Simulation summary

compound; system; theory; remark; shortest O-H···F hydrogen bond length, from adsorbate H to acceptor F [Å]; largest change in d(C–O) from the free to the adsorbed molecule [Å]; maximum change in C–C bond length upon adsorption [Å]; largest change in d(O–H) from the free to the adsorbed molecule [Å]
acetic acid adsorbed on Si(111), with one F on each top Si atom; undissociated, 0.87 molecules/nm²; r2SCAN+rVV10; an idealized termination; 1.83; -0.032; -0.009; 0.007